First-principles data

Experimentally, Al (fcc, Fm-3m) has a mean surface energy of 1.169 J/m² (polycrystal, ultrasonic measurement). When the (11-20) surface of hcp Al in P63/mmc (5.7 Å film) is calculated with LDA, the surface energy γ is 1.06 J/m^2.

When a (11-20)-oriented surface of BaCu2Ga in R-3m, rhombohedral (4.3 Å film) is calculated with SevenNet-l3i5 (machine-learned potential), the surface energy γ is 0.66 J/m^2.